Calculated properties

The (130) surface of Hf<sub>3</sub>Ge (space group #86) was studied in r2SCAN meta-GGA, where its electron work function equals 3.69 eV. The (211) surface of Hf<sub>2</sub>N (space group #58) was studied in r2SCAN meta-GGA, where its electron work function equals 3.29 eV. The (10-10) surface of LiNiBi<sub>2</sub> (space group #164) (treated as non-magnetic) was studied in r2SCAN meta-GGA, where its electron work function equals 4.12 eV. Within r2SCAN meta-GGA, the (101) surface of Hf4BN2 (space group C2/m) is found to have an electron work function of 3.56 eV. The (10-2) surface of Pd<sub>6</sub>P (space group #14) was studied in r2SCAN meta-GGA, where its electron work function equals 4.64 eV. The (221) surface of TiRh<sub>2</sub>Cu (space group #123) was studied in r2SCAN+rVV10, where its electron work function equals 4.48 eV. Within r2SCAN+rVV10, the (110) facet of Y5AuTe4 (yttrium gold telluride) (space group I4/m) is found to have an electron work function of 3.29 eV. Within r2SCAN meta-GGA, the (101) surface of SrPtIn (space group #62) is found to have an electron work function of 2.64 eV. Within r2SCAN meta-GGA, the (115) surface of Cu<sub>15</sub>CdGa<sub>4</sub> (space group #123) is found to have an electron work function of 4.78 eV. Within r2SCAN meta-GGA, the (101) surface of ZrRhSi<sub>2</sub> (space group #62) is found to have an electron work function of 4.34 eV. Within r2SCAN meta-GGA, the (210) surface of Fe<sub>3</sub>Pd (space group #225) is found to have an electron work function of 4.15 eV. The (01-15) surface of InSnO<sub>2</sub> (space group #166) was studied in r2SCAN meta-GGA, where its electron work function equals 4.24 eV.